- trigonal SbSe$_2$Y$_3$ [P$\bar{3}$m1]: r²SCAN+rVV10 volume-specific absorption cross-section σ$_{abs}$/V of a small sphere in H₂O (400–700 nm) 19 μm²/μm³, volume-specific absorption cross-section σ$_{abs}$/V of a small sphere in H₂O (700–1350 nm) 20 μm²/μm³
- monoclinic AsI$_7$Tl$_4$ [C2/m]: r²SCAN+rVV10 computed smallest same-k valence-to-conduction gap with SOC 0.33 eV
- orthorhombic CuGaMg [Imma]: DFT (r2SCAN) first-neighbor distance r(Cu–Ga) 2.52 angstrom, first-neighbor distance r(Mg–Cu) 2.87 angstrom
- monoclinic BiNb$_3$O$_9$ [P2$_1$/m]: DFT (r2SCAN) bulk modulus 114 GPa
- tetragonal AcNaS$_2$ [I4$_1$/amd]: r²SCAN+rVV10 computed minimum direct energy gap 3.12 eV, computed E$_g$^SOC 2.95 eV
- Ba2YAlTe5 [Cmc21]: r²SCAN+rVV10 shifted to the HSE06 gap computed absorption onset relative to the band gap 0.26 eV, direct absorption edge (α = 10 μm⁻¹) 3.16 eV, direct contribution to the absorption coefficient at 589 nm 1.5 per μm, ideal solar cell efficiency for a 0.5 μm thick absorber with direct absorption only 19.6 %
- tetragonal Ir$_3$RhSi$_4$Y$_2$ [P$\bar{4}$m2]: DFT (r2SCAN) mean atomic volume 16.4 A^3/atom
- tetragonal AlN$_2$Ti [P4/mmm]: DFT (r2SCAN) Fermi-level DOS projected onto Al 3p orbitals (per eV per Al atom) 0.002, Fermi-level DOS projected onto Ti 3d orbitals (per eV per Ti atom) 0.84, Fermi-level DOS projected onto N 2p orbitals (per eV per N atom) 0.056
- tetragonal CeMg$_5$Ru$_2$ [P4$_2$/ncm], 99Ru Mössbauer parameters: DFT (r2SCAN) ruthenium isomer shift referenced to metallic ruthenium -0.45 mm/s, nuclear quadrupole coupling constant of ruthenium 1.37 mm/s, EFG tensor eigenvalue V$_{zz}$ for Ru 17.7 ×10²¹ V/m², electric field gradient asymmetry η at the ruthenium nucleus 0.42
- hexagonal Ba$_2$Ca$_3$Si$_7$ [P$\bar{6}$2m]: DFT (r2SCAN) average QTAIM charge of Ba 1.15 e, average QTAIM charge of Ca 1.34 e, average QTAIM charge of Si -0.90 e
- triclinic MnS$_4$SrY [P$\bar{1}$]: DFT (r2SCAN) modulus of rigidity 26.7 GPa, E-modulus 66.4 GPa, Poisson ratio 0.24, density ρ 3.65 g/cm3, bulk modulus 41.4 GPa, A$_U$ 0.71
- monoclinic HfN$_4$Ti$_2$Zr [P2/m]: DFT (r2SCAN) volume-specific absorption cross-section σ$_{abs}$/V of a small sphere in H₂O (400–700 nm) 52 μm²/μm³, volume-specific absorption cross-section σ$_{abs}$/V of a small sphere in H₂O (700–1350 nm) 1.6 μm²/μm³
- tetragonal Al$_2$Au$_2$Nd [P4/nmm]: DFT (r2SCAN) colour parameter L* 75, redness (a*) 6, colour coordinate b* 7, chroma (C*$_{ab}$) 9
- MgAuZn [P-62m]: DFT (r2SCAN) modulus of the zinc nuclear quadrupole coupling e²Qq/h 7.02 MHz, highest pure quadrupole resonance frequency of zinc 2.06 MHz
- monoclinic C$_{20}$H$_{14}$O$_2$S$_2$ [C2/c]: r²SCAN with spin–orbit coupling valence-band spin splitting 0.00 meV, α (VB spin splitting) 0.00 eV Å, CB spin splitting 0.00 meV, CB spin-splitting coefficient α 0.00 eV Å
- CePtCd [P-62m]: DFT (r2SCAN) Fermi-level DOS projected onto Ce 5d orbitals (per eV per Ce atom) 1.10, Fermi-level DOS projected onto Ce 4f orbitals (per eV per Ce atom) 1.19, Fermi-level DOS projected onto Pt 5d orbitals (per eV per Pt atom) 0.15, Fermi-level DOS projected onto Cd 4d orbitals (per eV per Cd atom) 0.010
- orthorhombic PdSc$_2$Si$_3$ [Fmmm]: DFT (r2SCAN) ε$_2$^inter(3 eV) 14, ε$_2$^inter(5 eV) 9.3
- orthorhombic C$_3$H$_{10}$N$_2$O$_5$ [Pna2$_1$]: r²SCAN with spin–orbit coupling valence-band spin splitting 0.00 meV, CB spin splitting 0.00 meV
- hexagonal BNi$_2$Sc [P6$_2$22]: DFT (r2SCAN) modulus of the nickel nuclear quadrupole coupling e²Qq/h 4.23 MHz, highest pure quadrupole resonance frequency of nickel 2.37 MHz, EFG tensor eigenvalue V$_{zz}$ for B 0.88 ×10²¹ V/m², electric field gradient asymmetry η at the boron nucleus 0.31, modulus of the boron nuclear quadrupole coupling e²Qq/h 0.861 MHz, highest pure quadrupole resonance frequency of boron 0.437 MHz
- monoclinic C$_{16}$H$_{10}$ [P2$_1$/c]: r²SCAN+rVV10 B/G 1.93, compressional wave velocity 3.68 km s⁻¹, speed of sound (transverse waves) 2.04 km s⁻¹, Debye-averaged speed of sound 2.27 km s⁻¹, θ$_{Debye}$ 311 K, κ$_L$,min 0.92 W/m-K
- rhombohedral AlCdSbTe [R3m]: r²SCAN+rVV10 11 component of the elastic stiffness tensor in Voigt notation 81.9 GPa, 12 component of the elastic stiffness tensor in Voigt notation 33.2 GPa, 13 component of the elastic stiffness tensor in Voigt notation 30.2 GPa, 33 component of the elastic stiffness tensor in Voigt notation 94.3 GPa, 44 component of the elastic stiffness tensor in Voigt notation 19.0 GPa, 14 component of the elastic stiffness tensor in Voigt notation -6.8 GPa
- rhombohedral CaGa$_4$NiPd$_2$ [R$\bar{3}$m]: DFT (r2SCAN) (remark: metallic, and in good metals electrons carry most of the heat) B/G 2.71, compressional wave velocity 4.26 km s⁻¹, speed of sound (transverse waves) 2.12 km s⁻¹, Debye-averaged speed of sound 2.38 km s⁻¹, θ$_{Debye}$ 275 K, κ$_L$,min 0.72 W/m-K
- 6R-lead iodide: r²SCAN+rVV10 average electron effective mass 0.40 m0
- monoclinic BMnNiO$_4$ [Pc]: r²SCAN+U 11 component of the elastic stiffness tensor in Voigt notation 203 GPa, 12 component of the elastic stiffness tensor in Voigt notation 106 GPa, 13 component of the elastic stiffness tensor in Voigt notation 101 GPa, 22 component of the elastic stiffness tensor in Voigt notation 373 GPa, 23 component of the elastic stiffness tensor in Voigt notation 125 GPa, 33 component of the elastic stiffness tensor in Voigt notation 299 GPa
- tetragonal Ba$_2$CrO$_6$W [I4/mmm]: r²SCAN+U average electron effective mass 1.20 m0
- orthorhombic MgY$_2$ [Cmcm]: DFT (r2SCAN) width of the hyperbolic frequency range 0.00 eV, mean ε2 over 800–2500 nm (interband only, no Drude term) 30
- orthorhombic Ag$_2$CoF$_4$ [Pbca]: hybrid DFT (HSE06) computed minimum direct energy gap 2.23 eV
- cubic BrRhS [F$\bar{4}$3m]: r²SCAN shifted to the HSE06 gap n(0) 2.77, high-frequency relative permittivity 7.68, refractive index at a wavelength of 589 nm 3.19, direct absorption edge (α = 1 μm⁻¹) 2.29 eV, computed absorption onset relative to the band gap 0.21 eV, direct absorption edge (α = 10 μm⁻¹) 2.69 eV
- orthorhombic Cu$_5$MgPd$_6$ [Cmmm]: DFT (r2SCAN) real part of the dielectric function at 633 nm -8.6, imaginary part of the dielectric function at 633 nm 20
- monoclinic O$_7$PSr$_2$V [Cm]: DFT (r2SCAN) modulus of rigidity 22.4 GPa, E-modulus 60.9 GPa, Poisson ratio 0.36, density ρ 3.58 g/cm3, bulk modulus 68.8 GPa, A$_U$ 10
- triclinic Cl$_6$LiW [P1]: r²SCAN+U+rVV10 bulk modulus B 15 GPa
- orthorhombic BGaIr$_2$ [Cmcm]: DFT (r2SCAN) mean atomic volume 12.4 A^3/atom